Simulation summary

## ordered NiGe0.5Si0.5 in P2_1/m, (100) surface plane, Si-terminated, with 2 Ni beneath
r²SCAN results
work function: 4.94 eV

## HfFeSi2 in Immm, (010) surface plane, terminated by Si (out of HfSi4), with Si beneath
r²SCAN results
work function: 4.87 eV

## KV4O10 in Cmcm, (011) surface plane, V-terminated, with 2 O, O, 3 O, 2 V, KO, O, V, O, O, O, O, V, O, KO, 2 V, 3 O, O, 2 O, V, V, 2 O, O and 3 O beneath
r²SCAN results
work function: 6.21 eV

## LaZn4 in Cmcm, (110) surface plane, Zn-terminated, with La beneath
r²SCAN results
work function: 3.54 eV

## Zr6MnGe2 in P-62m, (10-10) surface plane, Zr-terminated, with Ge beneath
r²SCAN results
work function: 3.55 eV

## Ta2AlC MAX phase, (10-10) surface plane, terminated by half a layer of C, with Ta2Al beneath
r²SCAN results
work function: 4.68 eV

## Y2Rh2In3 in C2/m, (010) surface, ending in Y2Rh2In3 over Y2Rh2In3
r²SCAN results
work function: 3.98 eV

## UPd2Ge2 in I4/mmm, (103) surface plane, Pd-terminated, with Ge beneath
r²SCAN results
work function: 4.20 eV